Computed values

* EuAl2S4 (europium thioaluminate) (space group Fddd): r2SCAN shear modulus 27 GPa, Young's modulus 68 GPa